PBEsol gives V_Sc× in Fe4 Hf1 Sc1 (F4̄3m) (24-atom cell) a D(E) averaged from about 0.4 eV below to about 0.4 eV above E_F of 0.934 states/eV per atom, a spin polarization ratio near the Fermi energy of -2.46 %, a M_tot per cell of 21.36 Bohr magnetons and a largest local spin magnetic moment μ_spin of 1.691 Bohr magnetons. r2SCAN+SOC predicts that Ni1 Si1 (Pmmn) has a D(E) averaged from about 0.4 eV below to about 0.4 eV above E_F of 0.260 states/eV per atom. PBE+D3(BJ) predicts that Re substituting for Mo (site 1 of 3) in Mo3VS8 (Pmm2) (1 in 6) has a D(E) averaged from about 0.4 eV below to about 0.4 eV above E_F of 0.282 states/eV per atom. PBEsol gives Ni_Co× in Co1 Ni1 Si4 (P4/mmm) (24-atom cell) a D(E) averaged from about 0.4 eV below to about 0.4 eV above E_F of 0.173 states/eV per atom. PBE predicts that Mg3Al (P63/mmc) has a D(E) averaged from about 0.4 eV below to about 0.4 eV above E_F of 0.430 states/eV per atom and a highest zone-center phonon frequency of the computed cell of 277.7 cm-1. r2SCAN predicts that Ge1 Sn1 (I4̄m2) has a D(E) averaged from about 0.4 eV below to about 0.4 eV above E_F of 0.092 states/eV per atom. LAK predicts that S substituting for P in LiCu2P2 (I4/mmm) (10% S) has a D(E) averaged from about 0.4 eV below to about 0.4 eV above E_F of 0.193 states/eV per atom. SCAN predicts that Pt_Si× in Mg2 Pt1 Si1 (P6₃/mmc) (32-atom cell) has a D(E) averaged from about 0.4 eV below to about 0.4 eV above E_F of 0.192 states/eV per atom. AM05 gives Ge1 Ni4 Si1 (Pmn2₁) a D(E) averaged from about 0.4 eV below to about 0.4 eV above E_F of 0.442 states/eV per atom. PBE+D3(BJ) gives C1 Ge1 Si2 (P4̄m2) a D(E) averaged from about 0.4 eV below to about 0.4 eV above E_F of 0.196 states/eV per atom. r2SCAN predicts that As_N (next to 1 Hf and 5 Ti) in Hf1 N2 Ti3 (Amm2) (1 in 8) has a D(E) averaged from about 0.4 eV below to about 0.4 eV above E_F of 0.476 states/eV per atom. SCAN gives Hf2Ta3CN4 (Cm) a D(E) averaged from about 0.4 eV below to about 0.4 eV above E_F of 0.317 states/eV per atom.